Computed values

With PET-OMAD-S (machine-learned potential), we obtain for hexagonal RhSc3Y3Si2 [P-62m, hexagonal] a shear modulus (VRH average) of 39.15 GPa, an E_Hill of 100.3 GPa, an elastic constant C11 of 124.6 GPa, an elastic constant C12 of 48.71 GPa, an elastic constant C13 of 58.70 GPa and an elastic constant C33 of 106.8 GPa.
With SevenNet-0 (machine-learned potential), we obtain for orthorhombic CdCo2Si [Cmmm, orthorhombic] a shear modulus (VRH average) of 56.84 GPa, an E_Hill of 154.8 GPa, an elastic constant C11 of 312.4 GPa, an elastic constant C12 of 169.5 GPa, an elastic constant C13 of 123.7 GPa and an elastic constant C33 of 245.1 GPa.
With PET-OMAD-S (machine-learned potential), we obtain for SrCaSn [F-43m] a shear modulus (VRH average) of 10.32 GPa, an E_Hill of 27.53 GPa, an elastic constant C11 of 47.78 GPa, an elastic constant C12 of 17.55 GPa, an elastic constant C44 of 7.96 GPa and a Poisson's ratio (Hill) of 0.334.
With LDA, we obtain for trigonal GeSb4Se4 [P-3m1, trigonal] a shear modulus (VRH average) of 32.31 GPa, an E_Hill of 79.90 GPa, an elastic constant C11 of 108.3 GPa, an elastic constant C12 of 28.45 GPa and an elastic constant C13 of 34.24 GPa.
Calculations on tetragonal WHf2Si2 [P4/mbm, tetragonal] with PET-OMat-S (machine-learned potential) yield a shear modulus (VRH average) of 121.4 GPa, an E_Hill of 296.2 GPa, an elastic constant C11 of 354.1 GPa, an elastic constant C12 of 118.1 GPa, an elastic constant C13 of 100.3 GPa and an elastic constant C33 of 262.6 GPa.
With MACE-MPA-0 (machine-learned potential), we obtain for tetragonal NbHfAlO6 [P42nm, tetragonal] a shear modulus (VRH average) of 100.9 GPa, an E_Hill of 258.8 GPa, an elastic constant C11 of 255.0 GPa, an elastic constant C12 of 162.9 GPa, an elastic constant C13 of 135.0 GPa and an elastic constant C33 of 433.9 GPa.
Experiment gives SiO2 (amorphous, fused quartz) a shear modulus of 31 GPa (293 K). Experiment gives SiO2 (amorphous, vitreous) a Young's modulus of 73 GPa (298 K). Calculations on β-cristobalite silica [I-42d, tetragonal] with HSE06 yield a shear modulus (VRH average) of 32.43 GPa, an E_Hill of 68.61 GPa, an elastic constant C11 of 94.79 GPa, an elastic constant C12 of -47.28 GPa, an elastic constant C13 of 16.68 GPa and an elastic constant C33 of 95.21 GPa.
With PBEsol, we obtain for cadmium silicon phosphide chalcopyrite a shear modulus (VRH average) of 40.70 GPa, an E_Hill of 105.0 GPa, an elastic constant C11 of 124.4 GPa, an elastic constant C12 of 61.88 GPa, an elastic constant C13 of 67.09 GPa and an elastic constant C33 of 110.1 GPa.